First-principles data

Calculations on HfZrMn4 (F-43m) (spins up-up-down-down) with LDA yield a total magnetic moment per atom of 0.00 μB per atom.
With HLE17, we obtain for trigonal WVS2Se2 (P-3m1, trigonal) a total magnetic moment per atom of 0.17 μB per atom.
Calculations on trigonal Mn2PbF6 (P-31m, trigonal) (ferromagnetic order) with r2SCAN yield a total magnetic moment per atom of 1.11 μB per atom.
Calculations on tetragonal TaCrSr2O6 (P4/mbm, tetragonal) (AFM stacking of FM (100) layers) with TASK yield a total magnetic moment per atom of 0.00 μB per atom.